| formula | system | theory | remark | adsorption energy (negative if bound) [eV] | E<sub>ad</sub> referenced to 0.5 F<sub>2</sub> [eV] |
|---|---|---|---|---|---|
| atomic F adsorbed on α-cristobalite SiO2(101) with 4.9 Si-H per nm² | adsorbate loading of 0.61 per nm² | RPBE-D3//r2SCAN+rVV10 | not checked against measurements; at best metastable, as a reacted form is lower in r2SCAN+rVV10; a bond of the surface opens | -0.96 | 0.01 |